DFT results

otherwise hydrogen-terminated Si(001) 2x1 surface, reaction SiCl3* + H* → SiCl2* + HCl(g) (elimination from an adsorbed fragment; the group's Cl leaves with the other site's H, and its Si atom bonds to that site) at the two atoms of one dimer (Si-SiCl3 and Si-H), in-plane supercell area 2.36 nm²
functional: r²SCAN+rVV10
ZPE contribution to the activation energy: -0.10 eV
zero-point vibrational contribution to the energy of reaction to the separated products: -0.07 eV

α-cristobalite SiO2(101) slab terminated by 4.9 single Si–OH groups per nm² of surface, etch step (*O)2(*S)SiF + HF(g) + H2O(g) → (*O)2SiF2 + *SH + H2O(g) (HF breaking the Si-S back bond, with H2O as the proton's relay; S in place of one of the site's O neighbours), A_cell = 1.63 nm²
functional: r²SCAN+rVV10
zero-point vibrational energy (ZPVE) correction to the barrier height from the adsorbed state: -0.10 eV
ΔE_ZPE of the transition state vs. separated reactants: 0.10 eV
ZPE contribution to E_coads of both molecules before reaction: 0.19 eV
ΔZPE of reaction (isolated reactants to isolated products): 0.06 eV